First-principles data

ZnCdTe2 in P-4m2
functional: AM05
remark: doubtful: it includes the strain energy of another functional's geometry
ΔH_mix relative to CdTe (F-43m) and ZnTe (F-43m): 11.44 meV per atom